Simulation summary

Ti2CoMg (No. 216) by PET-OMat-S (machine-learned potential) → longitudinal speed of sound in a polycrystal 5.299 km/s, transverse speed of sound in a polycrystal 2.290 km/s, elastic Debye temperature 310.1 K
ZrCo2Zn (Fm-3m) by PET-OMat-S (machine-learned potential) → longitudinal speed of sound in a polycrystal 5.436 km/s, transverse speed of sound in a polycrystal 2.922 km/s, elastic Debye temperature 406.0 K
Fe3Ir8 (No. 12) by DFT (PBEsol) → longitudinal speed of sound in a polycrystal 5.308 km/s, transverse speed of sound in a polycrystal 3.094 km/s, elastic Debye temperature 431.3 K
ordered Al0.8Ga0.2As (No. 82) by DFT (PBEsol) → longitudinal speed of sound in a polycrystal 5.589 km/s, transverse speed of sound in a polycrystal 3.162 km/s, elastic Debye temperature 368.7 K
BaGaO3 (No. 221) by MACE-MPA-0 (machine-learned potential) → longitudinal speed of sound in a polycrystal 5.483 km/s, transverse speed of sound in a polycrystal 2.786 km/s, elastic Debye temperature 392.6 K
Cu4MgCd3Bi4 (P-43m) by PET-OMAD-S (machine-learned potential) → longitudinal speed of sound in a polycrystal 3.205 km/s, transverse speed of sound in a polycrystal 1.584 km/s, elastic Debye temperature 189.5 K
Ag9NTe3 (No. 221) by PET-MAD-S 1.6 (machine-learned potential) → longitudinal speed of sound in a polycrystal 3.021 km/s, transverse speed of sound in a polycrystal 1.080 km/s, elastic Debye temperature 132.1 K
Mn5Ni7 (No. 65) by r2SCAN meta-GGA → longitudinal speed of sound in a polycrystal 5.411 km/s, transverse speed of sound in a polycrystal 2.753 km/s, elastic Debye temperature 400.6 K